| crystal | case | functional | remark | average segregation energy per antisite atom relative to a substitutional site in bulk RhAl (negative if bound) [eV] |
|---|---|---|---|---|
| Rh-substituted (Al site) asymmetric 52.2° Σ75 (3 -4 0)/(2 -11 10) boundary in RhAl (CsCl type) | most stable configuration found, antisite areal density 3.01 nm⁻² | GGA-PBEsol | not checked against measurements | -1.25 |